Computed values

La4S5O (space group Cm) by PBE+D3(BJ) -> calculated smallest direct gap 2.443 eV
(0001)-oriented beta-Ge3N4 surface (space group P63/m), t_film = 6.2 Å by HSE06@PBE -> calculated smallest direct gap 2.303 eV